First-principles data

AlEt3 adsorbed on amorphous SiO2 with 4.1 OH per nm², associative (non-dissociative) adsorption at 0.69 nm⁻² / ωB97M-V//r2SCAN+rVV10 (remark: the same calculation in r2SCAN+rVV10 missed its lab check; one small patch, and a learned potential made the glass; counts from the monomer, though the vapour can be largely dimers; the surface is metastable, as it has a lower form; at best metastable, as a reacted form is lower in r2SCAN+rVV10) / adsorption energy, defined as E(adsorbate/surface) − E(surface) − E(free adsorbate): -1.28 eV